1. ordered Rb$_{0.5}$Cs$_{0.25}$K$_{0.25}$AgS (C2/m): PBEsol directional harmonic mean hole mass ⟨1/m$_{h}$*⟩⁻¹ 0.145 m_0, Voigt–Reuss–Hill shear modulus 19.16 GPa, modulus of elasticity (Hill average) 48.97 GPa, polycrystalline Poisson's ratio ν (Hill average) 0.278, polycrystalline P-wave velocity 3.620 km s⁻¹
2. Ti3Ge (Pm-3m): PET-OMAD-S (machine-learned potential) mean atomic volume 15.5 Å^3/atom
3. Ti2Mo2Cu (I4/mmm): PET-OMat-S (machine-learned potential) K$_{0}$ 160 GPa
4. MgHg3S2Te2 (R3m), -1% biaxial strain in the (0001) plane: r2SCAN lowest optical phonon frequency at Γ (imaginary shown as negative) 17.09 cm-1
5. ordered TiGe$_{0.25}$Si$_{1.75}$ (P4mm), on the lattice of W4GeSi7: HSE12s+SOC calculated electronic band gap 0.00 eV
6. V4SnN2Se (P-6m2): PBEsol formation enthalpy -0.81 eV atom⁻¹
7. TiW$_{4}$ (I4/m): PBEsol K$_{0}$ 273 GPa
8. LuScB$_{2}$O$_{6}$ (R$\bar{3}$): HSE06 lowest optical phonon frequency at Γ (imaginary shown as negative) 136.1 cm-1
9. ordered CaIn$_{1.5}$Ga$_{0.5}$Te$_{4}$ (Pm), +3.6% biaxial strain in the (010) plane, other dimensions held: optPBE-vdW E$_{strain}$ 16.33 meV per atom, direction-averaged in-plane stress σ$_{ip}$ (positive for tension) 1.885 GPa
10. ordered Ba$_{0.5}$Sr$_{0.5}$Si$_{4}$O$_{9}$ (P312): r2SCAN+D3(BJ)-ATM (remark: doubtful: it includes the strain energy of another functional's geometry) formation enthalpy -3.12 eV atom⁻¹
11. CaLa$_{2}$Ga$_{3}$ (P4/mmm): HSE06 (remark: without LO-TO splitting) highest phonon wavenumber at q = 0 (without LO–TO splitting) 187 cm-1
12. TlInS (Cmcm), -1.6% biaxial strain in the (001) plane: PBEsol mean atomic volume 25.9 Å^3/atom
13. CuNiSb (P4/nmm): PBEsol formation enthalpy -0.13 eV atom⁻¹
14. La2Ru3Pt (R-3m): vdW-DF (remark: doubtful: it includes the strain energy of another functional's geometry) formation enthalpy -0.41 eV atom⁻¹
15. GaBNP (P3m1), at 4 GPa: r2SCAN mean atomic volume 11.5 Å^3/atom
16. La$_{3}$Ge (Pm$\bar{3}$m): LDA polycrystalline Poisson's ratio ν (Hill average) 0.279, polycrystalline P-wave velocity 3.543 km s⁻¹, v$_{t}$ (polycrystal) 1.961 km s⁻¹, Debye temperature from elastic wave velocities 217.2 K